Formula  Symmetry  System  Functional  Result
trigonal WMoSe₃S  P3m1  -  GFN1-xTB (tight binding)  theoretical energy band gap 0.9 eV
rhombohedral In₂Ga₂P₃As  R3m  +3% uniaxial strain along [0001]  HSE06  theoretical direct band gap 0.778 eV
Fe2Pt  P-3m1  -  PBEsol  mean atomic volume 13 Å³/atom
cubic TiWCu₄  F4̄3m  -  EAM (force field)  mean atomic volume 13 Å³/atom